Q: What does PBE0-D3(BJ)//ωB97X-D3(BJ) give for the gas-phase ion-pair formation e⁻ + Si(nPr)(OMe)3 → Si(OMe)3⁻ + nPr⁺ (rearranged) + e⁻ (remark: not checked against measurements)?
A: The 0 K thermochemical threshold energy is 9.72 eV.

Q: What does ωB97X-D3(BJ) give for gaseous ScF3⁻ (doublet, anion of: scandium trifluoride)?
A: The central atom–ligand distance d(Sc–F) is 1.905 angstrom, the smallest angle subtended at scandium by two bonded fluorine atoms is 113 deg and the widest angle at scandium between two Sc–F bonds is 114 deg.

Task: estimate the ωB97M-V without VV10//ωB97X-D3(BJ) result for gaseous IrCl2(OH) (name: dichloro(hydroxo)iridium) (remark: a ground state's spin is unsure).
Answer: permanent electric dipole moment 2.00 D

Task: estimate the rev-vdW-DF2 result for the reaction SiHI3* → SiI3* + H* on Si-terminated NbSi2(10-12) (remark: not checked against measurements; an adsorbate has partly split).
Answer: reaction energy for separately adsorbed reactants and products -0.34 eV

Q: What does PBE0-D3(BJ)//ωB97X-D3(BJ) give for the gas-phase EI fragmentation InBr2I + e⁻ → [InBr2]⁺ + I + 2e⁻ (remark: not checked against measurements)?
A: The 0 K thermochemical threshold energy is 10.40 eV.

Q: What does r2SCAN give for a Zn atom (bonded to 5 O; 3.26 Å from the defect) at interstitial H (charge -1; as H on metal; nearest metals Zn at 1.7 Å, In at 1.8 Å, Ga at 2.5 Å, Zn at 3.3 Å and Zn at 3.3 Å) in non-crystalline InGaZnO4 formed by cooling at 270 kelvin per picosecond (remark: such values missed their lab check; a learned potential made the glass; usually not the lowest form at this charge)?
A: The ⁶⁷Zn quadrupole coupling C_Q (eQV_zz/h) is 10.4 MHz and the η (EFG) is 0.38.

Q: What does scalar-relativistic ωB97M-V give for an isolated pair of neutral Cu and Ga atoms (lowest electronic state found, spin-unrestricted) (remark: unlike r2SCAN's)?
A: The net unpaired electron count at an internuclear distance of 0.45 Å is 0.00 and the net unpaired electron count at an internuclear distance of 0.5 Å is 0.00.

Task: estimate the ωB97M-V//ωB97X-D3(BJ) result for the Sn(SH)2⁻ + SH dissociation channel of gas-phase Sn(SH)3⁻ (remark: not checked against measurements).
Answer: D(0 K) 3.23 eV

Task: estimate the ωB97M-V//PBE0-D3(BJ) result for the gas-phase reaction HfCp(NMe2)3 + HF → HfCpF(NMe2)2 + HNMe2 (remark: not checked against measurements).
Answer: reaction enthalpy at 298 K -116.4 kJ mol⁻¹, reaction Gibbs free energy at 298 K and 1 bar -126 kJ mol⁻¹, reaction Gibbs free energy at 500 K and 1 bar -133 kJ mol⁻¹ and reaction Gibbs free energy at 700 K and 1 bar -140 kJ mol⁻¹

Task: estimate the r²SCAN-D4//ωB97X-D3(BJ) result for gaseous AsMe2Ph (name: dimethyl(phenyl)arsine) (remark: not checked against measurements).
Answer: vertical ionization energy 8.38 eV and adiabatic ionisation energy 7.51 eV

Task: estimate the transition-state theory on optB88-vdW//r²SCAN+rVV10 result for MoO2Cl2 adsorbed on a full inhibitor layer of methanesulfonic acid (bound by MeSO3H + NH2* → CH3SO3* + NH3; 3.4 per nm²) on amorphous Si3N4 with 4.3 NH2 and 4.3 NH per 100 Å² of surface (1.16 nm² cell, gas at 10 Pa) (remark: not checked against measurements; one patch of a glass that a learned potential made; the slab has a lower form; with estimated vibrations).
Answer: log10(equilibrium coverage) of the molecularly adsorbed species at 400 °C, as a fraction of sites and with reactions neglected -7.6

Task: estimate the r2SCAN result for SiC in P63mc (4H polytype, in shear on (11-22) along [11-2-3], other stresses relaxed).
Answer: d(Si–C) of the most stretched bond at shear strain γ = 33.2% 2.201 angstrom and d(Si–C) of the most stretched bond at shear strain γ = 35% 2.010 angstrom

Q: What does scalar-relativistic r²SCAN give for a neutral Be atom interacting with a neutral Zn atom in vacuum (lowest electronic state found, positive if the Zn end is positive)?
A: The dipole moment at R = 0.1 Å is -1.25 D, the dipole moment at R = 0.125 Å is -1.03 D, the dipole moment at R = 0.15 Å is -0.91 D, the dipole moment at R = 0.2 Å is -1.00 D, the dipole moment at R = 0.25 Å is -1.30 D and the dipole moment at R = 0.3 Å is -1.62 D.

Q: What does HISS + transition-state theory with a kT/h prefactor give for ordinary oxygen site in the vicinity of the interface of amorphous Al2O3 on amorphous In3GaZn2O8 (1.1 Å into the amorphous In3GaZn2O8 from interface 1, total charge +1, reaction: O-H → H on another O, sought towards the channel's middle) (remark: one path at one site in one model; may include a change elsewhere in the stack; not checked against measurements)?
A: The log10(k_forward [s⁻¹]), ZPE included, at 125 °C is -11.2, the log10(k_forward [s⁻¹]), ZPE included, at 400 °C is -1.1, the common logarithm of the zero-point-corrected back-reaction rate in s⁻¹ at 125 °C is 7.2 and the common logarithm of the zero-point-corrected back-reaction rate in s⁻¹ at 400 °C is 9.8.

Task: estimate the r2SCAN result for Y-substituted m-phase HfO2 (P21/c) with an Y cation fraction of 6.25% and a compensating O-vacancy fraction of 1.56% (clamped to the polar phase's (001) plane at -2% biaxial strain, in its own lowest orientation, one quasi-random Hf30Y2O63 cell) (remark: not checked against measurements).
Answer: ⟨ε^S⟩, static relative permittivity 16.7, static ε^S33 in the film frame, long axis along the normal and twofold axis in the plane 14.7, tr(ε∞)/3 4.52, lowest principal clamped static permittivity ε^S 14.2, middle eigenvalue of the static dielectric tensor at fixed strain 17.6 and maximum principal value of the clamped static dielectric tensor (constant strain) 18.3

Task: estimate the r²SCAN+rVV10 result for the etch step (*Si)(*SiH)2SiF + HF(g) + H2O(g) → (*SiH)2SiF2 + *SiH + H2O(g) (HF breaking the Si-Si back bond, with H2O as the proton's relay) on Si(110), with one H on each top Si atom (1.25 nm² cell) (remark: the saddle covers only part of the step).
Answer: ZPE(TS) − ZPE(adsorbed reactant) 0.01 eV and ZPE correction to ETS (referenced to the separated reactants) 0.17 eV

Q: What does r2SCAN give for a Zn atom (bonded to 4 O; 2.79 Å from the defect) at interstitial H (charge -1; as H on metal; nearest metals Ga at 1.6 Å, Zn at 2.0 Å, Zn at 2.8 Å, Zn at 2.9 Å and Zn at 3.1 Å) in amorphous gallium zinc oxide with an atomic Ga:Zn ratio of 1:5 (remark: not checked against measurements; a learned potential made the glass; usually not the lowest form at this charge; includes a lasting rearrangement of the glass; without the cell's charged background, about 0.2 eV higher per unit of positive charge; with the core hole its sign may differ)?
A: The Zn 1s BE shift (initial state only) vs. mean Zn BE of the defect-free film is -0.71 eV and the initial-state Zn 1s core-level shift (CLS) from the same atom's binding energy in the pristine structure is 0.01 eV.

Q: What does B2GP-PLYP-D3(BJ)//ωB97X-D3(BJ) give for the gas-phase dissociative ionization e⁻ + SnFBr3 → SnFBr2 + Br⁺ + 2 e⁻ (remark: not checked against measurements)?
A: The 0 K thermochemical threshold energy is 14.64 eV.

Task: estimate the PBEsol result for the Si adatom on Si-terminated A15 Mo3Si(110) (ideal cut, lowest-energy termination) (remark: the same calculation in r2SCAN missed its lab check on pure metals' adatoms).
Answer: hopping barrier along [001] 0.45 eV, diffusion activation energy Q = E_f + Em along [001], stoichiometric crystal at 300 °C 0.86 eV, activation energy for migration across [001] 1.25 eV and Arrhenius activation energy for diffusion (formation + migration) at right angles to [001], stoichiometric material at 300 °C 1.67 eV

Q: What does r²SCAN+rVV10 give for the reaction Ge-H* + Ge2H6 → Ge-GeH3* + GeH4 on dimerized Ge(100)-(2×1) surface saturated with one H atom per dimer atom (1.28 nm² cell) (remark: not checked against measurements)?
A: The energy of the adsorbed products relative to the separated reactants is -0.44 eV, the reaction energy to the fully separated products, referenced to the separated reactants is -0.28 eV and the gaseous product desorption energy is 0.16 eV.

Q: What does PBE0-D3(BJ)//ωB97X-D3(BJ) give for the gas-phase dissociative ionization e⁻ + GeHMe2 → GeMe2 + H⁺ + 2 e⁻ (remark: not checked against measurements; a structure keeps a stray imaginary mode)?
A: The 0 K thermochemical threshold energy is 15.94 eV.

Q: What does LDA on PBEsol geometries give for randomly placed Mo atoms on Si sites in MoSi2 in I4/mmm (3.2 per 100 lattice sites, or 5% of the Si sites) (remark: run without spin, though such a defect may be magnetic)?
A: The Fermi-level DOS per atom is 0.24 states/(eV atom).

Task: estimate the rev-vdW-DF2//r²SCAN+rVV10 result for the etch step *MoF2 + *F → MoF3(g) (the Mo is an adatom, and takes F from the terrace) on Mo(110) with 3.6×10¹⁴ cm⁻² F adsorbed on the terrace (1.12 nm² cell) (remark: not checked against measurements).
Answer: barrier height 0.82 eV

Q: What does PBEsol ΔSCF on r²SCAN+rVV10 geometries give for a surface Zr atom (bonded to 6 O, and to Si of the adsorbate; 0.9 Å below the adsorbate-free surface's top heavy atom) beside reacted Si2H6 (split into SiH3 (on O) and SiH3 (on Zr)) on bare (-111) surface of monoclinic ZrO2 (coverage 0.75 per nm²) (remark: its lab check passed, but had no case like this; its calibration, in a metal, may not carry over; other products may be lower; less sure for a transition metal in a compound)?
A: The zirconium 3d5/2 ionisation energy referred to the adsorbate-free surface's vacuum level after calibration against a single measured line is 186.06 eV.